Calculated properties

HSE06 ΔSCF on r2SCAN geometries run on low-density amorphous structure of InGaZnO4 at 4.75 grams per cubic centimetre, Ga atom (neighbours O at 1.84, 1.88 and 1.92 Å; H at 1.53 Å; nearest metal In at 2.99 Å; 1.53 Å from the defect) at an O vacancy holding one H (charge -1; as H on metal; the missing O was bonded to 1 In, 1 Ga and 1 Zn; nearest metals In at 2.0 Å, Zn at 2.0 Å, Ga at 2.0 Å, Ga at 3.0 Å and Zn at 3.7 Å) (remark: not checked against measurements; a learned potential made the glass; it may ionize in a larger cell; metals trap two of the electrons, and in HSE06 such forms are almost never as stable as charge +1; without the cell's charged background, about 0.2 eV higher per unit of positive charge) finished: core-level Ga 2p binding-energy shift (relative to its element's mean in the defect-free film) = -0.38 eV